First-principles data

DFT-r2SCAN predicts that Na2 P1 Pd1 in Cmcm, #63 has a real relative permittivity (n² − k²) at 633 nm of 2.7 and an imaginary dielectric function ε$_2$(633 nm) of 5.3.